Calculated properties

With r²SCAN+rVV10, we obtain for a free-standing (01-11) film of 6 cation layers cut from hexagonal (P-3m1) La2O3 (Miller indices referred to a 3.9 × 3.9 × 6.1 Å cell, 2×1 surface cell, 3 H2O adsorbed per 55 Å² cell on each surface) (remark: not checked against measurements) an energy relative to the bulk hexagonal (P-3m1) phase and free H2O at 0 K of -92.6 meV per cation.